Calculated properties

MS-B86bl gives Ta5Fe in P4/mmm a density of electronic states g(E) within roughly 0.2 eV on either side of the Fermi level of 0.890 states/eV per atom, a spin polarisation in the vicinity of the Fermi level of 6.53 % and a maximum local spin moment of 1.341 μ_B.
DFT (PBEsol) gives the (101) surface of Hf4InSn in P4/mcc (8.6 Å film) a density of electronic states g(E) within roughly 0.2 eV on either side of the Fermi level of 0.851 states/eV per atom.
hybrid DFT (HSE06) gives the (100) surface of ScAsTe in P4/nmm (7.8 Å film) a density of electronic states g(E) within roughly 0.2 eV on either side of the Fermi level of 0.054 states/eV per atom.
DFT (r2SCAN) predicts that the (10-10) face of In3RhCa2 in P6_3/mmc (15.3 Å thick film) has a density of electronic states g(E) within roughly 0.2 eV on either side of the Fermi level of 0.542 states/eV per atom.
DFT (r2SCAN) predicts that the (1 0 0) face of Ir2SrSi2 in I4/mmm (12.3 Å thick film) has a density of electronic states g(E) within roughly 0.2 eV on either side of the Fermi level of 0.463 states/eV per atom.
hybrid DFT (HSE06) gives the (10-10) face of MnY6As2 in P-62m (20.2 Å thick film) a density of electronic states g(E) within roughly 0.2 eV on either side of the Fermi level of 0.372 states/eV per atom, a spin polarisation in the vicinity of the Fermi level of 5.75 % and a maximum local spin moment of 4.158 μ_B.
DFT (PBEsol) gives the (010) surface of LaPdAuSn2 in P21/m (9.2 Å film) a density of electronic states g(E) within roughly 0.2 eV on either side of the Fermi level of 0.567 states/eV per atom.
DFT (PBEsol) predicts that the (0 0 1) face of SnNiPd in P2_1/m (12.4 Å thick film) has a density of electronic states g(E) within roughly 0.2 eV on either side of the Fermi level of 0.436 states/eV per atom.
optPBE-vdW gives the (100) surface of PdAu2Zn6 in C2/m (16.7 Å film) a density of electronic states g(E) within roughly 0.2 eV on either side of the Fermi level of 0.309 states/eV per atom.
DFT (r2SCAN) predicts that the (0 1 0) face of Cu2Pt3Fe in Cmmm (11.7 Å thick film) has a density of electronic states g(E) within roughly 0.2 eV on either side of the Fermi level of 0.448 states/eV per atom, a spin polarisation in the vicinity of the Fermi level of -15.13 % and a maximum local spin moment of 3.590 μ_B.
DFT (r2SCAN) predicts that Nb4TaSe2S2 in C2/m has a density of electronic states g(E) within roughly 0.2 eV on either side of the Fermi level of 0.474 states/eV per atom.
DFT (PBEsol) gives the (10-10) face of La3CSb in P6_3/mmc (18.1 Å thick film) a density of electronic states g(E) within roughly 0.2 eV on either side of the Fermi level of 0.985 states/eV per atom.